First-principles data

| compound | symmetry | theory | average partial charge on hafnium by Bader partitioning [e] | average partial charge on zirconium by Bader partitioning [e] | average partial charge on nitrogen by Bader partitioning [e] |
|---|---|---|---|---|---|
| Hf5Zr3N2 | Ibam | r2SCAN | 0.31 | 0.83 | -2.01 |